First-principles data

- (111) face of bare copper, ordered monolayer of the thiol C6H6S (R-SH → RS* + ½ H2, R = phenyl), surface density 5.21 molecules per nm², 2 in each cell: BEEF-vdW on rev-vdW-DF2 geometries (remark: not checked against measurements) work function of the uncoated surface 4.99 eV
- (110) face of bare tantalum, ordered monolayer of the thiol C4H10S (R-SH → RS* + ½ H2, R = butyl), surface density 4.35 molecules per nm², 1 in each cell: optB88-vdW on rev-vdW-DF2 geometries (remark: not checked against measurements; noisy by about 0.05 eV) work function of the uncoated surface 4.99 eV
- bare Mo(110), ordered monolayer of the carboxylic acid C13H23F3O2 (R-COOH → RCOO* + ½ H2, R = 12,12,12-trifluorododecyl), 4.09 molecules per nm², 2 per cell: r2SCAN+rVV10 on rev-vdW-DF2 geometries (remark: not checked against measurements) work function of the uncoated surface 4.77 eV
- bare Au(111), ordered monolayer of the thiol C6HF5S (R-SH → RS* + ½ H2, R = pentafluorophenyl), 3.43 molecules per nm², 2 per cell: rev-vdW-DF2 (remark: not checked against measurements; without the herringbone reconstruction) work function of the uncoated surface 5.47 eV